Compound	Space group	Theory	Result
strontium lead molybdenum oxide (SrPbMo$_{2}$O$_{8}$)	I-4	G0W0 with spin-orbit coupling	theoretical band gap 4.72 eV
calcium scandium indium telluride (CaSc$_{7}$In$_{8}$Te$_{16}$)	P-1	r²SCAN+rVV10	bulk modulus 38 GPa
Cd8Zn23InNTe31	P1	HSEsol	formation energy -0.53 eV/atom
LiCdAl$_{3}$Si$_{3}$O$_{12}$	P-3	r2SCAN	volume 12.3 Å³/atom
strontium lanthanum tungsten oxide (SrLa$_{2}$WO$_{7}$)	Cmcm	HSE06	magnetic moment 0.00 μB/atom
Th$_{3}$As$_{3}$Te	R3c	r2SCAN	formation energy -1.48 eV/atom
lithium niobium oxide (LiNb$_{8}$O$_{16}$)	P-1	r²SCANh	theoretical band gap 0.00 eV
lithium titanium sulfide (LiTi$_{3}$S$_{6}$)	P-3m1	r²SCAN+rVV10	density 3.20 g/cm³; energy above competing phases 18 meV/atom; cohesive energy 5.06 eV/atom; states at Fermi level 0.36 per eV per atom